compound & system & theory & remark & result \\
\hline
a-GaZnO (Ga:Zn = 1:5) & O atom (bonded to 4 Zn; 3.72 Å from the defect) at an O vacancy (charge +2; the missing O was bonded to 4 Zn; nearest metals Zn at 2.1 Å, Zn at 2.4 Å, Zn at 2.5 Å, Zn at 2.5 Å and Zn at 3.0 Å) & r2SCAN & such values missed their lab check; a learned potential made the glass & quadrupole coupling C_Q of ¹⁷O -1.55 MHz; field-gradient asymmetry η 0.76 \\
a-GaZnO (Ga:Zn = 5:1) & O atom (bonded to 3 Ga; 2.87 Å from the defect) at two interstitial H from a split H2 (charge 0; as one H on metal and a hydroxyl; the metals nearest to either H are Ga at 1.6 Å, Ga at 2.4 Å, Ga at 2.5 Å, Zn at 2.8 Å and Ga at 3.0 Å) & LAK on r²SCAN geometries & such values missed their lab check; a learned potential made the glass & quadrupole coupling C_Q of ¹⁷O 4.77 MHz \\
amorphous In-Zn oxide (In:Zn = 1:2) & O atom (bonded to 1 In and 3 Zn; 2.90 Å from the defect) (the higher in coupling of 2 such) at an O vacancy holding two H (charge +2; as one H on metal and a hydroxyl; the missing O was bonded to 1 In and 3 Zn; nearest metals Zn at 1.9 Å, Zn at 2.0 Å, In at 2.2 Å, Zn at 2.2 Å and Zn at 2.8 Å) & LAK on r²SCAN geometries & such values missed their lab check; a learned potential made the glass & quadrupole coupling C_Q of ¹⁷O -1.21 MHz \\
a-GaZnO (Ga:Zn = 1:1) & O atom (bonded to 2 Ga and 2 Zn; 3.83 Å from the defect) at an O vacancy with one H 2.4 Å away (charge -1; as H on metal; the missing O was bonded to 1 Ga and 2 Zn; the metals nearest to the vacant site are Ga at 1.4 Å, Zn at 1.6 Å, Zn at 1.7 Å, Ga at 3.3 Å and Ga at 3.4 Å) & LAK on r²SCAN geometries & such values missed their lab check; a learned potential made the glass; metals trap two of the electrons & quadrupole coupling C_Q of ¹⁷O -2.53 MHz \\
amorphous In-Ga oxide (In:Ga = 1:1) & O atom (bonded to 2 In and 1 Ga; 2.95 Å from the defect) at an O vacancy (charge +2; the missing O was bonded to 3 In and 1 Ga; nearest metals In at 2.1 Å, Ga at 2.2 Å, In at 2.3 Å, In at 2.6 Å and Ga at 3.4 Å) & LAK on r²SCAN geometries & such values missed their lab check; a learned potential made the glass & quadrupole coupling C_Q of ¹⁷O 4.80 MHz \\
a-InZnO (In:Zn = 2:1) & O atom (bonded to 3 In; to 3 In and 1 Zn without the defect; 2.55 Å from the defect) at an O vacancy (charge 0; the missing O was bonded to 4 In; nearest metals In at 2.0 Å, In at 2.0 Å, In at 2.5 Å, In at 2.6 Å and In at 3.3 Å) & LAK on r²SCAN geometries & such values missed their lab check; a learned potential made the glass; it may ionize in a larger cell; includes a lasting rearrangement of the glass & quadrupole coupling C_Q of ¹⁷O 4.19 MHz \\
a-InGaO (In:Ga = 1:5) & O atom (bonded to 1 In and 2 Ga; to 3 Ga without the defect; 3.05 Å from the defect) at an O vacancy (charge +2; the missing O was bonded to 1 In and 2 Ga; nearest metals Ga at 2.1 Å, Ga at 2.4 Å, In at 2.5 Å, Ga at 3.6 Å and Ga at 3.6 Å) & HSE06 on r²SCAN geometries & such values missed their lab check; a learned potential made the glass; includes a lasting rearrangement of the glass; the sign means little, as η is near 1 & quadrupole coupling C_Q of ¹⁷O -5.58 MHz \\
amorphous In-Ga-Zn oxide (In:Ga:Zn = 1:2:1) & O atom (bonded to 1 In and 2 Ga; 3.16 Å from the defect) at interstitial H (charge -1; as a hydroxyl; nearest metals Zn at 2.3 Å, Zn at 2.4 Å, Ga at 2.6 Å, Zn at 2.8 Å and Ga at 3.1 Å) & r2SCAN & such values missed their lab check; a learned potential made the glass; metals trap two of the electrons, and in HSE06 such forms are almost never as stable as charge +1 & quadrupole coupling C_Q of ¹⁷O 4.48 MHz; field-gradient asymmetry η 0.46 \\